First-principles data

r2SCAN-D4//PBE0-D3(BJ) predicts that the gas-phase reaction BiCl2(NEt2) → BiCl2 + NEt2 (remark: not checked against measurements) has a bond dissociation enthalpy at 298 K of 168.8 kJ/mol.
r2SCAN+rVV10 gives antipolar orthorhombic (Pbca) ZrO2 with Ba on 3.12% of the cation sites and compensating vacancies on 1.56% of the O sites (clamped to the polar phase's (111) plane at 0% biaxial strain, in its own lowest orientation, one quasi-random Zr31BaO63 cell) a mean Bader charge of Ba of 1.54 e, a mean Bader charge of Zr of 2.69 e and a mean Bader charge of O of -1.34 e.
optB88-vdW//rev-vdW-DF2 predicts that HI_ads + O_ads -> OH_ads + I_ads on Al3Ta(110) (Al-terminated) (remark: the same calculation in rev-vdW-DF2 missed its lab check; the path may rise further; only an estimate, as no saddle converged; the top lies below the separated reactants or products) has an activation barrier from the separately adsorbed reactants of -0.01 eV.
rev-vdW-DF2 predicts that Si2H6 adsorbed on Mo(110) precovered with 8.0 O per nm² (1.12 nm² cell) (remark: this method missed its lab check on clean surfaces; the layer rearranges into a higher form than its reference, and a lower one may exist; an adsorbate has partly split; an adsorbed state may be short-lived; it may split as it lands) has an adsorption energy (negative if bound) of -2.32 eV.